{"formula": "ZrTiTa2Si4", "sg": "Pmm2", "xc": "PET-OMat-S (machine-learned potential)", "lowest optical phonon at the zone centre (negative if imaginary) [cm⁻¹]": -54.78}
{"formula": "LaNi2Ge2", "sg": "I4/mmm", "case": "-0.5% uniaxial strain along [001]", "xc": "PET-OMat-S (machine-learned potential)", "lowest optical phonon at the zone centre (negative if imaginary) [cm⁻¹]": 50.70}
{"formula": "Fe3Au", "sg": "Pm-3m", "xc": "DFT-PBEsol", "lowest optical phonon at the zone centre (negative if imaginary) [cm⁻¹]": 135.0}
{"formula": "perovskite CsCdF3", "case": "(001) biaxial strain, ε = +2%", "xc": "DFT-PBEsol", "lowest optical phonon at the zone centre (negative if imaginary) [cm⁻¹]": 71.94}
{"formula": "SrHfSb2S2", "sg": "P4mm", "xc": "DFT-PBE", "lowest optical phonon at the zone centre (negative if imaginary) [cm⁻¹]": -104.4}
{"formula": "SiGe", "sg": "No. 194", "xc": "DFT (LDA)", "lowest optical phonon at the zone centre (negative if imaginary) [cm⁻¹]": 143.8}
{"formula": "HgMgSeTe", "sg": "No. 160", "xc": "DFT (LDA)", "remark": "doubtful", "lowest optical phonon at the zone centre (negative if imaginary) [cm⁻¹]": 21.04}
{"formula": "Ta2SiGe", "sg": "No. 25", "case": "under uniaxial strain of +1.5% in the [010] direction, other dimensions fixed", "xc": "DFT-r2SCAN", "lowest optical phonon at the zone centre (negative if imaginary) [cm⁻¹]": 125.8}
{"formula": "SnSiO4", "sg": "No. 4", "xc": "SevenNet-0 (machine-learned potential)", "lowest optical phonon at the zone centre (negative if imaginary) [cm⁻¹]": 39.51}
{"formula": "Ca2H2ClBr", "sg": "No. 99", "case": "under biaxial strain of -3% in the (001) plane, other dimensions fixed", "xc": "PBE+D3(BJ)", "lowest optical phonon at the zone centre (negative if imaginary) [cm⁻¹]": 116.7, "mean electronic relative permittivity": 4.098}
{"formula": "Sc3Ga5BAl3N12", "sg": "No. 157", "case": "(10-10) biaxial strain, ε = -1%", "xc": "DFT-PBEsol", "lowest optical phonon at the zone centre (negative if imaginary) [cm⁻¹]": 85.18}
{"formula": "Cu2CdTiS4", "sg": "I-42m", "case": "-2.25% biaxial strain in the (110) plane", "xc": "PET-MAD-S 1.6 (machine-learned potential)", "lowest optical phonon at the zone centre (negative if imaginary) [cm⁻¹]": 56.21}
{"formula": "PdCoGeSi", "sg": "Pm", "xc": "PET-OMat-S (machine-learned potential)", "lowest optical phonon at the zone centre (negative if imaginary) [cm⁻¹]": 108.0}
{"formula": "rutile (TiO2)", "case": "-1% strain applied along the [001] axis", "xc": "MACE-MPA-0 (machine-learned potential)", "lowest optical phonon at the zone centre (negative if imaginary) [cm⁻¹]": -77.00}
{"formula": "WSSe", "sg": "No. 164", "case": "+1.5% strain applied along the [11-20] axis", "xc": "CHGNet 0.3.0+D3(BJ) (machine-learned potential)", "lowest optical phonon at the zone centre (negative if imaginary) [cm⁻¹]": 17.51}
{"formula": "Cu2TeSe", "sg": "No. 187", "case": "(0001) biaxial strain, ε = -1%", "xc": "DFT-PBE", "lowest optical phonon at the zone centre (negative if imaginary) [cm⁻¹]": 83.84}
{"formula": "HfSiN2O", "sg": "No. 9", "xc": "SevenNet-l3i5 (machine-learned potential)", "lowest optical phonon at the zone centre (negative if imaginary) [cm⁻¹]": 109.5}
{"formula": "LuGa3", "sg": "No. 221", "case": "+3% strain applied along the [111] axis", "xc": "PET-OMat-S (machine-learned potential)", "lowest optical phonon at the zone centre (negative if imaginary) [cm⁻¹]": 75.70}
{"formula": "Cu3Pt", "sg": "Pm-3m", "xc": "DFT-PBE", "lowest optical phonon at the zone centre (negative if imaginary) [cm⁻¹]": 134.9}
{"formula": "Li3TiAl2O6", "sg": "No. 12", "xc": "PET-OMat-S (machine-learned potential)", "lowest optical phonon at the zone centre (negative if imaginary) [cm⁻¹]": 176.5}
{"formula": "MgCdHgS3", "sg": "P3m1", "xc": "DFT-PBEsol", "lowest optical phonon at the zone centre (negative if imaginary) [cm⁻¹]": 29.37}
{"formula": "HfMoN2", "sg": "P-3m1", "xc": "PET-MAD-S 1.6 (machine-learned potential)", "lowest optical phonon at the zone centre (negative if imaginary) [cm⁻¹]": 140.4}
{"formula": "RuFe3Si4", "sg": "R3", "case": "+1% biaxial strain in the (0001) plane", "xc": "DFT-PBEsol", "lowest optical phonon at the zone centre (negative if imaginary) [cm⁻¹]": 185.1}
{"formula": "SrO2", "sg": "No. 139", "xc": "PBE+D3(BJ)", "lowest optical phonon at the zone centre (negative if imaginary) [cm⁻¹]": 57.71}